[PET-OMat-S (machine-learned potential)] Ti₂TaRu₄Al in R3m, rhombohedral, niobium substituting for tantalum, substituted fraction x = 1/4: ΔE_sub = 0.43 eV
[hybrid DFT (HSE06)] Ga₂Al₂BAs₅ in R3m, rhombohedral: computed minimum direct band gap = 0.784 eV
[DFT (r2SCAN)] Nb₅Mn₄Ru in P4/mmm, tetragonal: heat of formation = -0.06 eV atom⁻¹
[hybrid DFT (HSE06)] ordered In₀.₅Ga₀.₅As in P4̄m2, tetragonal, neutral indium antisite on the gallium site, calculated in a cell of 32 atoms: computed max. energy gap near E_F = 0.723 eV, computed E_LUMO − E_HOMO = 0.723 eV [lab value: undoped In0.5Ga0.5As (alloy, F-43m): band gap 0.81 eV]